Calculations on cleavage on the (100) plane of strontium oxide [Fm-3m, #225] (separated between two adjacent mixed Sr–O layers, originally 2.58 Å apart) with r²SCAN yield an areal density of broken bonds of 15.0 per nm² and a longitudinal modulus along the plane normal of 183 GPa.